Computed values

compound & system & functional & remark & ⟨d(O–Ti)⟩ for bonds to the surface [Å] & mean Bader charge summed over the atoms of a molecule's largest adsorbed fragment [e] & change in the cell's dipole moment from the uninhibited surface (positive if its positive end points outward) [e Å] \\
\hline
TiN(100) (clean surface) & inhibitor layer of acetylacetone (enol) (bound by Hacac → C5H7O2* + ½ H2), 1.78 nm² cell, 0.6 molecules per nm² & r2SCAN+rVV10 & its electronic state is in doubt & 2.01 & -0.79 & 0.08 \\